According to DD-RSH-CAM, interstitial Ta in 3R-MoS2 (R3m) has a distance from the Ta atom to its nearest neighbour, S (charge +3) of 2.43 Å, a distance from the Ta atom to its nearest neighbour, S (charge +2) of 2.38 Å and a distance from the Ta atom to its nearest neighbour, S (charge 0) of 2.36 Å.
At the DD-RSH-CAM level, Ta(i) in 1T-HfS2 (P-3m1, #164) (remark: this charge state isn't settled) shows a distance from the Ta atom to its nearest neighbour, S (charge +5) of 2.44 Å, a distance from the Ta atom to its nearest neighbour, S (charge +4) of 2.45 Å, a distance from the Ta atom to its nearest neighbour, S (charge +3) of 2.49 Å, a distance from the Ta atom to its nearest neighbour, S (charge +2) of 2.52 Å, a distance from the Ta atom to its nearest neighbour, S (charge +1) of 2.52 Å and a distance from the Ta atom to its nearest neighbour, S (charge 0) of 2.52 Å.